Simulation summary

Crystal & Symmetry & Case & Theory & Remark & Maximum zone-center phonon frequency (no LO-TO splitting) [cm-1] \\
\hline
ScInSb$_{2}$Te$_{6}$ & Imm2 & - & DFT-PBEsol & without LO-TO splitting & 212 \\
CdHgZn$_{2}$Se$_{4}$ & P3m1 & +4.5% shear deformation between [11$\bar{2}$0] and [1$\bar{1}$00] & DFT (r2SCAN) & without LO-TO splitting & 226 \\
NiCrF6 & R-3 & - & DFT-PBEsol & not the ground state; without LO-TO splitting & 557 \\
Sr$_{3}$Ga$_{4}$ & Immm & - & hybrid DFT (HSE06) & without LO-TO splitting & 201 \\
Cu2SiS3 & Imm2 & - & DFT-PBEsol & without LO-TO splitting & 546 \\
Li$_{2}$InBS$_{4}$ & I$\bar{4}$ & - & hybrid DFT (HSE06) & without LO-TO splitting & 644 \\
Ag$_{2}$ZnSiS$_{2}$Se$_{2}$ & Fmm2 & with the lattice vectors of Ag$_{2}$CdSiS$_{2}$Se$_{2}$ & PET-OMAD-S (machine-learned potential) & without LO-TO splitting & 428 \\
Cr5Ta & P6/mmm & - & hybrid DFT (HSE06) & without LO-TO splitting & 407 \\
KLiCu$_{2}$Br$_{4}$ & I222 & [010] axis strained uniaxially by -0.5% & DFT (r2SCAN) & without LO-TO splitting & 303 \\
TaRuCo & P6$_{3}$/mmc & - & MACE-MPA-0 (machine-learned potential) & without LO-TO splitting & 231 \\
ZnCd$_{2}$Se$_{3}$ & Cc & - & DFT (r2SCAN) & without LO-TO splitting & 207 \\
SbB$_{3}$As$_{4}$ & P$\bar{4}$m2 & - & PET-MAD-S 1.6 (machine-learned potential) & without LO-TO splitting & 725 \\
MgRh5 & R32 & at 3 GPa & DFT (r2SCAN) & without LO-TO splitting & 334 \\
Au$_{2}$SiS$_{3}$ & Cmc2$_{1}$ & - & MACE-MPA-0 (machine-learned potential) & without LO-TO splitting & 452 \\
ScTaO4 & C2/c & -1.2% biaxial strain in the (001) plane & DFT-PBEsol & without LO-TO splitting & 817 \\
ScPt$_{2}$Zn & I4/mmm & - & DFT-PBEsol & without LO-TO splitting & 272 \\